DFT results

compound & case & theory & remark & result \\
\hline
amorphous In-Zn oxide (In:Zn = 2:1) & Zn atom (bonded to 4 O at 1.89 to 2.17 Å), defect-free, quenched sample 7 & r2SCAN with semicore states & such values missed their lab check; a learned potential made the glass; the sign means little, as η is near 1 & ⁶⁷Zn NQCC (C_Q) 28.0 MHz \\
In-Ga-Zn oxide (amorphous, 2:1:3 metal atomic ratio) & Zn atom (bonded to 4 O; 3.67 Å from the defect) at an O vacancy (charge 0; the missing O was bonded to 1 In, 1 Ga and 2 Zn; nearest metals Zn at 1.6 Å, Zn at 1.6 Å, In at 2.0 Å, Ga at 2.3 Å and Zn at 3.3 Å) & LAK on r2SCAN geometries & such values missed their lab check; a learned potential made the glass & ⁶⁷Zn NQCC (C_Q) 20.4 MHz \\
a-Ga-Zn-O (cation ratio Ga:Zn = 1:1) & Zn atom (bonded to 4 O; 3.15 Å from the defect) at interstitial H (charge -1; as a hydroxyl; nearest metals Ga at 2.5 Å, Zn at 2.6 Å, Zn at 2.8 Å, Zn at 2.8 Å and Ga at 3.1 Å) & HSE06 on r2SCAN geometries & such values missed their lab check; a learned potential made the glass; metals trap two of the electrons; includes a lasting rearrangement of the glass & ⁶⁷Zn NQCC (C_Q) 29.5 MHz \\
a-In-Zn-O (cation ratio In:Zn = 1:3) & Zn atom (bonded to 4 O; 3.40 Å from the defect) at an O vacancy with one H 2.2 Å away (charge -1; as H on metal; the missing O was bonded to 1 In and 3 Zn; the metals nearest to the vacant site are Zn at 1.6 Å, In at 1.9 Å, Zn at 2.1 Å, Zn at 2.2 Å and Zn at 3.2 Å) & r2SCAN meta-GGA & such values missed their lab check; a learned potential made the glass; the structure isn't a minimum in HSE06; it may ionize in a larger cell; metals trap two of the electrons, and in HSE06 such forms are almost never as stable as charge +1 & ⁶⁷Zn NQCC (C_Q) 14.5 MHz; EFG asymmetry parameter η 0.83 \\
a-Ga-Zn-O (cation ratio Ga:Zn = 1:2) & Zn atom (bonded to 4 O at 1.92 to 2.11 Å), non-defective cell, melt-quench realization 6 & r2SCAN with semicore states & such values missed their lab check; a learned potential made the glass & ⁶⁷Zn NQCC (C_Q) -19.2 MHz \\
In-Ga-Zn oxide (amorphous, 2:1:2 metal atomic ratio) & Zn atom (bonded to 4 O; 3.83 Å from the defect) at interstitial H (charge +1; as a hydroxyl; nearest metals Zn at 2.5 Å, Ga at 2.5 Å, Zn at 2.5 Å, In at 2.7 Å and In at 2.7 Å) & r2SCAN meta-GGA & such values missed their lab check; a learned potential made the glass; includes a lasting rearrangement of the glass & ⁶⁷Zn NQCC (C_Q) -20.1 MHz; EFG asymmetry parameter η 0.79 \\
a-In-Zn-O (cation ratio In:Zn = 1:1) & Zn atom (neighbours O at 1.99, 2.01 and 2.03 Å; H at 1.66 Å; nearest metal Zn at 2.77 Å; 1.66 Å from the defect) at an O vacancy with one H 4.1 Å away (charge -1; as H on metal; the missing O was bonded to 2 In and 2 Zn; the metals nearest to the vacant site are Zn at 1.6 Å, In at 1.8 Å, In at 2.5 Å, In at 3.1 Å and Zn at 3.3 Å) & HSE06 on r2SCAN geometries & such values missed their lab check; a learned potential made the glass; metals trap two of the electrons, and in HSE06 such forms are almost never as stable as charge +1 & ⁶⁷Zn NQCC (C_Q) 20.5 MHz; EFG asymmetry parameter η 0.78 \\
amorphous Ga-Zn oxide (Ga:Zn = 2:1) & Zn atom (bonded to 4 O at 1.91 to 2.02 Å), defect-free, quenched sample 6 & r2SCAN with semicore states & such values missed their lab check; a learned potential made the glass & ⁶⁷Zn NQCC (C_Q) -15.8 MHz \\
In-Ga-Zn oxide (amorphous, 1:1:2 metal atomic ratio) & Zn atom (bonded to 4 O at 1.88 to 2.39 Å), non-defective cell, melt-quench realization 7 & LAK on r2SCAN geometries & such values missed their lab check; a learned potential made the glass & ⁶⁷Zn NQCC (C_Q) 55.9 MHz \\
a-In-Zn-O (cation ratio In:Zn = 1:5) & Zn atom (bonded to 4 O; 3.91 Å from the defect) at an O vacancy holding two H (charge +2; as one H on metal and a hydroxyl; the missing O was bonded to 4 Zn; nearest metals Zn at 1.7 Å, Zn at 2.0 Å, Zn at 2.2 Å, Zn at 2.6 Å and In at 3.1 Å) & HSE06 on r2SCAN geometries & such values missed their lab check; a learned potential made the glass; includes a lasting rearrangement of the glass & ⁶⁷Zn NQCC (C_Q) -13.9 MHz \\
amorphous In-Zn oxide (In:Zn = 5:1) & Zn atom (bonded to 4 O; to 5 O without the defect; 2.09 Å from the defect) at an O vacancy (charge 0; the missing O was bonded to 3 In and 1 Zn; nearest metals In at 2.1 Å, Zn at 2.1 Å, In at 2.1 Å, In at 2.4 Å and In at 3.8 Å) & r2SCAN meta-GGA & such values missed their lab check; a learned potential made the glass; it may ionize in a larger cell & ⁶⁷Zn NQCC (C_Q) 12.9 MHz; EFG asymmetry parameter η 0.41 \\
In-Ga-Zn oxide (amorphous, 3:1:1 metal atomic ratio) & Zn atom (bonded to 4 O; 3.32 Å from the defect) at an O vacancy (charge +2; the missing O was bonded to 2 In and 1 Ga; nearest metals Ga at 2.1 Å, In at 2.2 Å, In at 2.3 Å, In at 3.2 Å and Zn at 3.3 Å) & LAK on r2SCAN geometries & such values missed their lab check; a learned potential made the glass; includes a lasting rearrangement of the glass & ⁶⁷Zn NQCC (C_Q) 28.0 MHz \\